{"formula": "In4AsP3", "sg": "P-43m", "case": "nitrogen at an interstitial site, alloy with ordered site occupancies", "xc": "r²SCAN+rVV10 with HSE06 band edges", "remark": "a lower state may be missing; such peaks were too low in GaN", "emission peak if radiative (electron capture at charge +1) [eV]": 0.53}
{"formula": "InGaZnO4", "sg": "P2/m", "case": "Mg on Zn's site next to Sn on In's site, Ga and Zn ordered in rows, charge +1, on the In site with 6 O at 2.17 to 2.23 Å, atom: O with 1 Mg at 2.03 Å, 1 Sn at 2.08 Å and 2 In at 2.21 to 2.22 Å, 2.0 Å from the defect", "xc": "HSE06 ΔSCF on r²SCAN geometries", "remark": "such values missed their lab check", "core-level O 1s binding-energy shift (relative to the same site in the perfect crystal) [eV]": 0.63, "core-level O 1s binding-energy shift (relative to the mean over O's sites in the perfect crystal) [eV]": 0.40}
{"formula": "free-standing (011) slab of polar orthorhombic (Pca21) Hf0.5Zr0.5O2 with 12 cation layers", "case": "polar c axis, layer-by-layer Hf/Zr ordering, OH⁻ and H⁺ adsorbed on the positive and negative faces respectively, each at 1 per 37 Å²", "xc": "r²SCAN+rVV10", "remark": "not checked against measurements", "mean bond length of O bound to 2 cations (at the polarization's negative face) [Å]": 2.06, "mean Bader charge of O bound to 2 cations (at the polarization's negative face) [e]": -1.31, "mean bond length of O bound to 3 cations (at the polarization's negative face) [Å]": 2.12, "mean Bader charge of O bound to 3 cations (at the polarization's negative face) [e]": -1.31, "mean bond length of OH bound to 2 cations (at the polarization's negative face) [Å]": 2.21, "mean Bader charge of OH bound to 2 cations (at the polarization's negative face) [e]": -0.72}
{"formula": "H/Si(001)-(2×1) (fully covered apart from the reacting sites)", "case": "band of the bend of CH bonded to C and Si (the highest in wavenumber of 3 such; one mode per cell) at the reacting site after the step C2H2(g) → C2H2* (at the two atoms of one dimer (bare Si and bare Si)), slab model with a cell area of 2.4 nm²", "xc": "r²SCAN+rVV10", "remark": "the product may have lower forms", "harmonic wavenumber [cm-1]": 1253, "harmonic wavenumber with D in place of H [cm-1]": 1035}